DFT results

TiIrGe in Pnma, neutral Ir vacancy, 24-atom cell
functional: DFT-r2SCAN
DOS within ~0.4 eV of E$_F$: 0.624 states/eV per atom

monoclinic In$_2$S$_5$ in C2/m
functional: PET-MAD-S 1.6+D3(BJ) (machine-learned potential)
bulk modulus B: 23 GPa